DFT results

[PET-OMAD-S (machine-learned potential)] Pt4Cd (space group R-3m, No. 166): volume = 15.6 Å³/atom